DFT results

SevenNet-0 (machine-learned potential) gives HfTa3Ga2N2 [P3m1] (remark: doubtful: it relaxed to a cell whose proportions differ from the given one's by over 8%) a single-crystal elastic constant C44 of 60.94 GPa, a Poisson's ratio (Voigt–Reuss–Hill average) of 0.370, a vL (polycrystal) of 4.528 km/s, a transverse sound velocity vt of the polycrystalline aggregate of 2.054 km/s and a θD from the mean sound velocity of 283.1 K.

GGA-PBEsol gives HfTiMoPd [F-43m] a single-crystal elastic constant C44 of 71.56 GPa, a ħω_p (directional average) of 3.471 eV, an orientationally averaged ρλ figure of merit of 18.04 10⁻¹⁶ Ω m², a Poisson's ratio (Voigt–Reuss–Hill average) of 0.314, a vL (polycrystal) of 5.087 km/s and a transverse sound velocity vt of the polycrystalline aggregate of 2.648 km/s.

HSE gives ZrIrCoAl [F-43m] a single-crystal elastic constant C44 of 108.9 GPa, a maximum site-projected spin moment of 1.615 Bohr magnetons, a Poisson's ratio (Voigt–Reuss–Hill average) of 0.287, a vL (polycrystal) of 5.470 km/s, a transverse sound velocity vt of the polycrystalline aggregate of 2.989 km/s and a θD from the mean sound velocity of 400.7 K.

GGA-PBEsol gives KNa2P [Fm-3m] a single-crystal elastic constant C44 of 16.81 GPa, a Poisson's ratio (Voigt–Reuss–Hill average) of 0.252, a vL (polycrystal) of 4.632 km/s, a transverse sound velocity vt of the polycrystalline aggregate of 2.669 km/s and a θD from the mean sound velocity of 310.1 K.

HSE gives LaSc2Zn [P4mm] a single-crystal elastic constant C44 of 34.94 GPa.

PET-OMAD-S (machine-learned potential) gives Zn2SiO4 [P-3m1] a single-crystal elastic constant C44 of 50.04 GPa, a Poisson's ratio (Voigt–Reuss–Hill average) of 0.397, a vL (polycrystal) of 5.974 km/s, a transverse sound velocity vt of the polycrystalline aggregate of 2.465 km/s and a θD from the mean sound velocity of 377.7 K. In the lab, Zn2SiO4 (willemite, R-3) shows a Debye temperature of 815 K (298 K, calorimetric, effective value from heat capacity at room temperature).

PET-OMAD-S+D3(BJ) (machine-learned potential) gives MgCd4S2Se3 [R3m] a single-crystal elastic constant C44 of 12.42 GPa, a Poisson's ratio (Voigt–Reuss–Hill average) of 0.386, a vL (polycrystal) of 3.911 km/s, a transverse sound velocity vt of the polycrystalline aggregate of 1.686 km/s and a θD from the mean sound velocity of 192.6 K.

PET-MAD-S 1.6 (machine-learned potential) predicts that In2Ga5AlAs8 [P3m1] has a single-crystal elastic constant C44 of 28.99 GPa, a Poisson's ratio (Voigt–Reuss–Hill average) of 0.260, an empirical Vickers hardness estimate of 5.342 GPa, a vL (polycrystal) of 4.598 km/s, a transverse sound velocity vt of the polycrystalline aggregate of 2.619 km/s and a θD from the mean sound velocity of 299.4 K.

EAM (force field) gives TiTa2Mo6 [P-31m] a single-crystal elastic constant C44 of 90.60 GPa, a Poisson's ratio (Voigt–Reuss–Hill average) of 0.309, a vL (polycrystal) of 5.628 km/s, a transverse sound velocity vt of the polycrystalline aggregate of 2.958 km/s and a θD from the mean sound velocity of 388.5 K.

PET-OMAD-S (machine-learned potential) predicts that Ca3Sn2Cu2As4 [P-3m1] has a single-crystal elastic constant C44 of 25.64 GPa, a Poisson's ratio (Voigt–Reuss–Hill average) of 0.230, a vL (polycrystal) of 4.104 km/s, a transverse sound velocity vt of the polycrystalline aggregate of 2.430 km/s and a θD from the mean sound velocity of 282.9 K.

MACE-MPA-0 (machine-learned potential) predicts that AgGaAl5 [P4/mmm] has a single-crystal elastic constant C44 of 14.65 GPa, a Poisson's ratio (Voigt–Reuss–Hill average) of 0.402, a vL (polycrystal) of 4.689 km/s, a transverse sound velocity vt of the polycrystalline aggregate of 1.900 km/s and a θD from the mean sound velocity of 244.4 K.

PET-OMat-S (machine-learned potential) gives MgLu2C2 [P-3m1] a single-crystal elastic constant C44 of 104.3 GPa, a Poisson's ratio (Voigt–Reuss–Hill average) of 0.318, a vL (polycrystal) of 4.484 km/s, a transverse sound velocity vt of the polycrystalline aggregate of 2.317 km/s and a θD from the mean sound velocity of 310.9 K.

MACE-MPA-0+D3(BJ) (machine-learned potential) gives LaLuCu2O2S2 [P4mm] a single-crystal elastic constant C44 of 12.63 GPa, a Poisson's ratio (Voigt–Reuss–Hill average) of 0.357, a vL (polycrystal) of 4.313 km/s, a transverse sound velocity vt of the polycrystalline aggregate of 2.032 km/s and a θD from the mean sound velocity of 276.4 K.

PET-OMat-S (machine-learned potential) gives WCo2Ni [P4/mmm] a single-crystal elastic constant C44 of 131.7 GPa, a Poisson's ratio (Voigt–Reuss–Hill average) of 0.305, a vL (polycrystal) of 5.562 km/s, a transverse sound velocity vt of the polycrystalline aggregate of 2.943 km/s and a θD from the mean sound velocity of 431.4 K.

GGA-PBEsol predicts that Sc5C3N [P63mc] has a single-crystal elastic constant C44 of 35.62 GPa, a Poisson's ratio (Voigt–Reuss–Hill average) of 0.377, a vL (polycrystal) of 7.127 km/s, a transverse sound velocity vt of the polycrystalline aggregate of 3.169 km/s and a θD from the mean sound velocity of 429.7 K.

PET-OMAD-S (machine-learned potential) gives Ga5P2As2Sb [I-4m2] a single-crystal elastic constant C44 of 47.76 GPa, a Poisson's ratio (Voigt–Reuss–Hill average) of 0.263, an empirical Vickers hardness estimate of 5.597 GPa, a vL (polycrystal) of 4.800 km/s, a transverse sound velocity vt of the polycrystalline aggregate of 2.724 km/s and a θD from the mean sound velocity of 318.6 K.

GGA-PBEsol predicts that TiCu2Zn [F-43m] has a single-crystal elastic constant C44 of 106.9 GPa, a ħω_p (directional average) of 3.692 eV, an orientationally averaged ρλ figure of merit of 14.70 10⁻¹⁶ Ω m² and a Poisson's ratio (Voigt–Reuss–Hill average) of 0.340.

SevenNet-0 (machine-learned potential) gives Ag4I3Br [I-42m] a single-crystal elastic constant C44 of 7.18 GPa, a Poisson's ratio (Voigt–Reuss–Hill average) of 0.403, a vL (polycrystal) of 2.376 km/s, a transverse sound velocity vt of the polycrystalline aggregate of 0.956 km/s and a θD from the mean sound velocity of 98.29 K.

PET-MAD-S 1.6+D3(BJ) (machine-learned potential) predicts that Na3LuCl6 [R3] has a single-crystal elastic constant C44 of 12.71 GPa, a Poisson's ratio (Voigt–Reuss–Hill average) of 0.313, a vL (polycrystal) of 3.464 km/s, a transverse sound velocity vt of the polycrystalline aggregate of 1.806 km/s and a θD from the mean sound velocity of 206.4 K.

PET-OMat-S (machine-learned potential) gives AgRh4Ti5 [P4/mmm] a single-crystal elastic constant C44 of 58.95 GPa, a Poisson's ratio (Voigt–Reuss–Hill average) of 0.357, a vL (polycrystal) of 5.215 km/s, a transverse sound velocity vt of the polycrystalline aggregate of 2.456 km/s and a θD from the mean sound velocity of 330.1 K.

PET-OMat-S+D3(BJ) (machine-learned potential) predicts that Cd6SeS5 [P-62m] has a single-crystal elastic constant C44 of 7.80 GPa, a Poisson's ratio (Voigt–Reuss–Hill average) of 0.400, a vL (polycrystal) of 3.933 km/s, a transverse sound velocity vt of the polycrystalline aggregate of 1.603 km/s and a θD from the mean sound velocity of 196.5 K.

PET-OMat-S (machine-learned potential) gives CaZn3O4 [R-3m] a single-crystal elastic constant C44 of 44.38 GPa, a Poisson's ratio (Voigt–Reuss–Hill average) of 0.358, a vL (polycrystal) of 6.019 km/s, a transverse sound velocity vt of the polycrystalline aggregate of 2.827 km/s and a θD from the mean sound velocity of 424.9 K.

PET-MAD-S 1.6 (machine-learned potential) predicts that Rb2KPdCl6 [I4/m] has a single-crystal elastic constant C44 of 4.08 GPa, a highest Gamma-point phonon wavenumber of the calculated cell of 329.9 cm^-1, a Poisson's ratio (Voigt–Reuss–Hill average) of 0.347, a vL (polycrystal) of 3.238 km/s, a transverse sound velocity vt of the polycrystalline aggregate of 1.566 km/s and a θD from the mean sound velocity of 169.6 K.

SevenNet-0 (machine-learned potential) gives BiZnAsO [R-3m] a single-crystal elastic constant C44 of 9.05 GPa, a Poisson's ratio (Voigt–Reuss–Hill average) of 0.401, a vL (polycrystal) of 3.480 km/s, a transverse sound velocity vt of the polycrystalline aggregate of 1.417 km/s and a θD from the mean sound velocity of 177.5 K.